Simulation summary

tetragonal ordered Mg0.4Cd0.2Zn0.4Se [I-4m2, No. 119], neutral Mg vacancy (V_Mg), 30-atom host supercell by DFT (PBEsol) (remark: doubtful: the moment doesn't fit the electron count, so bands are partly filled on this k-mesh) => net magnetic moment of the simulation cell (spin only) 1.611 μ_B, largest local magnetic moment (spin contribution) 0.196 μ_B
half-Heusler LiZnAs, neutral interstitial As (As_i), 48-atom host supercell by DFT (PBEsol) => net magnetic moment of the simulation cell (spin only) 0.926 μ_B, largest local magnetic moment (spin contribution) 0.149 μ_B
orthorhombic CsPdCl3 [Ibam, No. 72], Ga-for-Pd substitution (Ga_Pd), 1 out of 8 by DFT (PBEsol) => net magnetic moment of the simulation cell (spin only) 0.993 μ_B, largest local magnetic moment (spin contribution) 0.259 μ_B
hexagonal close-packed Ni, substitutional Zn impurity (Zn_Ni), 1 out of 36 by DFT (PBEsol) (remark: doubtful) => net magnetic moment of the simulation cell (spin only) 21.5 μ_B
Mg3Ga2O6 [R3m], neutral Ga vacancy (5-fold site), 33-atom cell by AM05 => net magnetic moment of the simulation cell (spin only) 3 μ_B, largest local magnetic moment (spin contribution) 0.506 μ_B
trigonal KCdBiCl6 [P312, No. 149], neutral Cl vacancy (V_Cl), 27-atom host supercell by mBEEF => net magnetic moment of the simulation cell (spin only) 1 μ_B, largest local magnetic moment (spin contribution) 0.448 μ_B
orthorhombic Cs2SeS2 [Cmc2_1, No. 36], Cl-for-S substitution (Cl_S), 1 out of 12 by DFT (r2SCAN) => net magnetic moment of the simulation cell (spin only) 1 μ_B, largest local magnetic moment (spin contribution) 0.253 μ_B
LaHfNO2 [I212121], neutral La vacancy, 30-atom cell by optPBE-vdW (remark: doubtful: the run may have ended in a false, metastable or unconverged electronic or spin state) => net magnetic moment of the simulation cell (spin only) 0.001 μ_B, largest local magnetic moment (spin contribution) 0.000 μ_B
rhombohedral YCd2SbO6 [R3, No. 146], neutral Y vacancy (V_Y), 40-atom host supercell by DFT (PBEsol) => net magnetic moment of the simulation cell (spin only) 3 μ_B, largest local magnetic moment (spin contribution) 0.248 μ_B
karrooite (MgTi2O5) [Cmcm], Ag substituting for Ti, 1 in 12 by r²SCAN+rVV10 => net magnetic moment of the simulation cell (spin only) 1 μ_B, largest local magnetic moment (spin contribution) 0.338 μ_B
Mg3MoN4 [C2/m], neutral N vacancy (site 2 of 3), 48-atom cell by DFT (r2SCAN) => net magnetic moment of the simulation cell (spin only) 1 μ_B
ZnV2O4 [I41/amd], Co substituting for Zn, 1 in 4 by hybrid DFT (HSE06) (remark: not the ground state) => net magnetic moment of the simulation cell (spin only) 19 μ_B, largest local magnetic moment (spin contribution) 2.636 μ_B
monoclinic K2ScBiTe4 [P2/m, No. 10], Sn-for-Bi substitution (Sn_Bi), 1 out of 4 by hybrid DFT (HSE06) (remark: doubtful) => net magnetic moment of the simulation cell (spin only) 1 μ_B
hexagonal Al3PAs2 [P6_3mc, No. 186], Ge-for-As substitution (Ge_As) (site 1 of 2), 1 out of 16 by DFT-LDA (remark: doubtful: the moment doesn't fit the electron count, so bands are partly filled on this k-mesh) => net magnetic moment of the simulation cell (spin only) 0.555 μ_B, largest local magnetic moment (spin contribution) 0.212 μ_B
monoclinic CrHg5O6 [C2/c, No. 15], Ag-for-Hg substitution (Ag_Hg) (site 1 of 3), 1 out of 10 by Hartree-Fock => net magnetic moment of the simulation cell (spin only) 1 μ_B, largest local magnetic moment (spin contribution) 0.730 μ_B
monoclinic Sr2SiS4 [P2_1/m, No. 11], I-for-S substitution (I_S) (site 2 of 3), 1 out of 16 by PBEsol+D3(BJ) => net magnetic moment of the simulation cell (spin only) 1 μ_B, largest local magnetic moment (spin contribution) 0.202 μ_B